Formula, Space group, Functional, Result
orthorhombic LaNiCu, Pmma, r²SCAN, Im ε_inter at ħω = 3 eV 14; Im ε_inter at ħω = 5 eV 4.8
orthorhombic Ti6IrZn5, Cmmm, r²SCAN, Im ε_inter at ħω = 0.5 eV 39; Im ε_inter at ħω = 0.75 eV 42; Im ε_inter at ħω = 1 eV 38; Im ε_inter at ħω = 1.25 eV 34; Im ε_inter at ħω = 1.5 eV 35; Im ε_inter at ħω = 2 eV 23
hexagonal Ca3PtSn3Ge2, P-62m, r²SCAN, Im ε_inter at ħω = 0.5 eV 33; Im ε_inter at ħω = 0.75 eV 25; Im ε_inter at ħω = 1 eV 25; Im ε_inter at ħω = 1.25 eV 19; Im ε_inter at ħω = 1.5 eV 30; Im ε_inter at ħω = 2 eV 25
tetragonal Ca2Rh3ZnAs4, P-4m2, r²SCAN, Im ε_inter at ħω = 3 eV 6.9; Im ε_inter at ħω = 5 eV 8.0